Computed values

Calculations on Ti-site Mn (MnTi) in anatase TiO2 (charge -2, spin 5/2, about D2d symmetry, nucleus: O with 2 Ti at 1.86 to 1.87 Å and 1 Mn at 2.19 Å, 2.19 Å from the atom with the most spin, mean of 2 alike) with HSE06 yield a smallest-magnitude principal value of the ¹⁷O hyperfine tensor of -6.10 MHz, a principal component of A(¹⁷O) with the second-largest magnitude of -6.76 MHz, a largest-magnitude principal value of the ¹⁷O hyperfine tensor of -10.0 MHz and a core spin-polarisation contribution to A_iso(¹⁷O) of 0.84 MHz.

Calculations on O-site Te (TeO) in beta-Ga2O3 (charge +1, spin 1/2, on the O site with 3 Ga at a mean 1.91 Å, about Cs symmetry, nucleus: Ga with 6 O at 1.94 to 2.10 Å, 4.37 Å from the atom with the most spin, mean of 2 alike) with PBEsol on HSE06 geometries (remark: this charge is never the stable one; the isotropic part lacks core polarization) yield an isotropic hyperfine parameter a(⁶⁹Ga) of 29.1 MHz and a ⁶⁹Ga anisotropic hyperfine parameter b (A∥ = a + 2b) of 2.81 MHz.

Calculations on C-site Fe (FeC) in Si2CN4 (Aea2, #41) with HSE06 (remark: this method missed its lab check) yield a highest stable charge q of 1 e.

With r²SCAN+rVV10, we obtain for an isolated Rh atom adsorbed at the B-type ledge of Ir(111) (triangular microfacet geometry) (remark: the program warned about an electronic state) a nearest-neighbour distance to Ir at the foot of the step of 2.53 Å, a q_Bader at the step foot of 0.08 e and a magnitude of the Hirshfeld spin moment at the step's foot of 0.00 Bohr magnetons.